Simulation summary

When the band of the Hf-N stretch of N bonded to two C and Hf (3 modes per cell) at the reacting site after the step O-H* + Hf(NEtMe)4 → O-Hf(NEtMe)3* + HNEtMe on Si(100)-2×1 saturated with one OH and one H per dimer (OH groups aligned on one side of the row) (1.2 nm² surface cell) is calculated with r2SCAN+rVV10 (remark: not checked against measurements; the product may have lower forms), the out-of-plane IR intensity per cell is 2.6 km/mol.
When a single adatom of W on Cu(111) with one quarter of its top-layer sites taken by Bi is calculated with transition-state theory on r2SCAN+rVV10 (remark: not checked against measurements; the adatom is metastable, as it's lower once it enters or rearranges the surface; functionals disagree on its spin; the added element's arrangement is assumed; the prefactor is assumed, and may be tenfold off), the adatom-surface atom exchange rate per path at 25 °C is 1.7 s⁻¹, the adatom-surface atom exchange rate per path at 100 °C is 500 s⁻¹, the adatom-surface atom exchange rate per path at 250 °C is 330000 s⁻¹ and the adatom-surface atom exchange rate per path at 400 °C is 1.2e+07 s⁻¹.
When manganese in an interstitial position (Mn$_{\mathrm{i}}$) in zincblende Si$_{0.5}$Ge$_{0.5}$ (an ordered alloy, charge 0, spin 3/2, about C3v symmetry, nucleus: Si with 4 Ge at 2.38 to 2.43 Å and 1 Mn at 2.53 Å, 2.53 Å from the atom with the most spin) is calculated with HSE (remark: the ground state is unsure), the spin density integrated over the atom's Voronoi cell is 0.012 electrons, the integrated s spin density inside the atomic PAW sphere is -0.002 electrons, the p-projected spin magnetization within the atom's PAW sphere is 0.005 electrons and the d contribution to the site's PAW-sphere spin magnetisation is 0.001 electrons.
We ran r2SCAN+rVV10 on the etch step (*Ge)2GeBr2 + HF(g) → (*Ge)GeBr2F + *GeH (HF breaking the Ge-Ge back bond; once the site has reacted with 1 Br2) on Ge(111) capped by a monolayer of Br, one on each topmost Ge (1.25 nm² supercell) (remark: this method missed its lab check on barriers; a barrierless path may exist; a higher saddle may lie on the way; an adsorbed atom starts beneath the surface; includes the strain of a crowded layer; other bonds change too; the path was followed in a higher electronic state; the saddle covers only a later part of the step) and found that its E$_{TS}$ − E$_{IS}$ is 1.14 eV and its E$_{TS}$ − E$_{separated}$ reactants is -0.78 eV.
We ran r2SCAN+rVV10 on rev-vdW-DF2 geometries on an ordered monolayer of the phosphonic acid C4H11O3P (R-PO(OH)2 → RPO3H* + H*, R = butyl, H* on a surface anion) on bare tetragonal SrTiO3(001), TiO2-ended (remark: not checked against measurements; a small difference, which magnifies errors) and found that its incremental reaction energy per added molecule (2.20 → 3.30 nm⁻², negative if exothermic) is -3.8 eV.
We ran DD-RSH-CAM on selenium replacing oxygen (SeO) in t-hafnium dioxide (remark: this charge state isn't settled) and found that its nearest-neighbour Se–O distance, charge state +6 is 1.70 Å, its displacement of Se from the lattice site in charge state +6 is 1.60 Å, its nearest-neighbour Se–O distance, charge state +2 is 1.82 Å, its displacement of Se from the lattice site in charge state +2 is 0.44 Å, its nearest-neighbour Se–Hf distance, charge state 0 is 2.48 Å and its displacement of Se from the lattice site in charge state 0 is 0.38 Å.
When the surface reaction MoOI$_{4}$_ads → MoOI$_{3}$_ads + I_ads on tetragonal MoSi$_{2}$(110) terminated by both Mo and Si atoms is calculated with RPBE//rev-vdW-DF2 (remark: this method puts whole depositions too far uphill), the reaction energy with each species adsorbed separately is -0.64 eV.
When an O atom (bonded to 3 Ga; 2.90 Å from the defect) at an O vacancy holding one H (charge -1; as H on metal; the missing O was bonded to 3 Ga; nearest metals Ga at 1.8 Å, Ga at 1.8 Å, Ga at 1.9 Å, Zn at 3.6 Å and Ga at 3.6 Å) in amorphous gallium-zinc oxide (5:1 Ga:Zn) is calculated with HSE06 on r2SCAN geometries (remark: such values missed their lab check; a learned potential made the glass; metals trap two of the electrons), the ¹⁷O C_Q is 6.48 MHz.
We ran r²SCAN on Cl substituting for N at the Σ5 (210)[001] symmetric tilt grain boundary in rock-salt TiN (most stable site, one solute atom per 0.80 nm²) (remark: may not be fully relaxed) and found that its closest Cl-Ti separation at the solute atom is 2.43 Å, its closest Cl-N separation at the solute atom is 2.65 Å, its Bader charge on the Cl solute atom is -0.86 e and its site volume of the Cl solute from Voronoi tessellation is 17.2 Å³.
When the reaction N-AlMe(OiPr)* + N2H4 → N-Al(OiPr)(NHNH2)* + CH4 (co-reactant's ligand exchange; following N-H* + AlMe2(OiPr) → N-AlMe(OiPr)* + CH4; the grafted Al is bonded to one N and one NH2 of the surface) on AlN(10-10), with one NH2 on each top Al and one H on each top N (0.93 nm² cell) is calculated with ωB97M-V//r2SCAN+rVV10 (remark: r2SCAN+rVV10 missed its lab check on barriers; a higher saddle may lie on the way; a lower path may exist), the activation barrier relative to the adsorbed state is 1.84 eV, the E$_{TS}$ − E(separated reactants) is 1.28 eV, the reverse activation energy from the adsorbed products is 1.96 eV and the E$_{a}$,overall incl. desorption (largest energy increase from any state to a later one) is 1.84 eV.
When CH$_{4}$ adsorbed on the (010) surface of ScSi with mixed Sc/Si termination (lattice parameters c < a < b) is calculated with rev-vdW-DF2, the maximum C–H bond distance in the adsorbate is 1.11 Å.
When a single H atom inserted into amorphous Ta$_{50}$C$_{25}$N$_{25}$ (average over simulation cells, zero-point energy not included) is calculated with RPBE on rescaled r2SCAN geometries (remark: not checked against measurements; the chain of hops may not join up in DFT; a cell of the glass isn't fully settled; the settled glass's own saddles weren't calculated, which makes the barrier unsure; for H in metallic glasses such barriers are mostly above the measured ones; a learned potential made the glass), the E$_{a}$,perm (per atom, vs. H$_{2}$ gas) is 1.12 eV and the diffusion barrier is 1.41 eV.
We ran HSE06 on r2SCAN geometries on an O atom (bonded to 4 In; 3.78 Å from the defect) at an O vacancy (charge 0; the missing O was bonded to 4 In; nearest metals In at 1.9 Å, In at 2.1 Å, In at 2.3 Å, In at 2.8 Å and In at 3.9 Å) in amorphous In2O3 (remark: such values missed their lab check; a learned potential made the glass; the structure isn't a minimum in HSE06; it may ionize in a larger cell) and found that its ¹⁷O C_Q is -2.12 MHz.
We ran DD-r2SCAN on the complex formed by sodium replacing copper and the copper vacancy (NaCu–VCu) in dicopper oxide [Pn$\bar{3}$m] (ground-state configuration in each charge state) (remark: not checked against measurements) and found that its relaxation volume for q = -1, E$_{F}$ at the VBM is -7.5 Å³, its relaxation volume for q = -1, E$_{F}$ at the CBM is -10.8 Å³, its lower bound over defect orientations of the formation energy change per unit tensile biaxial strain in the (001) plane, charge -1, Fermi level at VBM is -6 meV/%, its largest (most positive) strain derivative of the formation energy among defect orientations, (001) biaxial tension, charge state -1, Fermi level at the valence band maximum is 57 meV/%, its dE_f/dε for uniaxial stress ∥ [110] (ε > 0 in tension, q = -1, E$_{F}$ = E$_{VBM}$, min. over orientations) is -7 meV/% and its max. dE_f/dε over orientations (uniaxial stress ∥ [110], tensile ε > 0, q = -1, E$_{F}$ = E$_{VBM}$) is 39 meV/%.
When gaseous AlH(AsH3) (name: (arsine)hydridoaluminium) is calculated with binary-encounter-Bethe (BEB) theory on Hartree-Fock orbitals with an ωB97M-V threshold (remark: this method missed its lab check), the maximum total EI cross section is 10.2 Å².
When cobalt aluminide [Pm$\bar{3}$m] (fully relaxed (001)[100] shear deformation) is calculated with r²SCAN (remark: not checked against measurements; run without spin, though a magnetic state lies lower at the highest stress), the engineering shear strain at peak shear stress is 28 %.